DFT results

CrH₂P₃O₁₀ [P2₁/c, monoclinic] | r2SCAN+U | shear modulus μ: 31.0 GPa | Young's modulus (Y): 72.9 GPa | Poisson's ratio: 0.18 | ρ: 2.78 g/cm³ | bulk modulus: 34.6 GPa | universal anisotropy index A^U: 0.91
Y₃CuTe₂ [C2/m, monoclinic] | r2SCAN+rVV10 | shear modulus μ: 26.3 GPa | Young's modulus (Y): 69.1 GPa | Poisson's ratio: 0.32 | ρ: 5.95 g/cm³ | bulk modulus: 62.8 GPa | universal anisotropy index A^U: 2.1
VMn₂Rh [P4/mmm, tetragonal] | r2SCAN meta-GGA | shear modulus μ: 87.8 GPa | Young's modulus (Y): 220 GPa | Poisson's ratio: 0.25 | ρ: 7.97 g/cm³ | bulk modulus: 147 GPa | universal anisotropy index A^U: 0.25
BaPtSb₂ [P2/m, monoclinic] | r2SCAN+rVV10 | shear modulus μ: 25.9 GPa | Young's modulus (Y): 66.6 GPa | Poisson's ratio: 0.29 | ρ: 8.25 g/cm³ | bulk modulus: 46.6 GPa | universal anisotropy index A^U: 5.1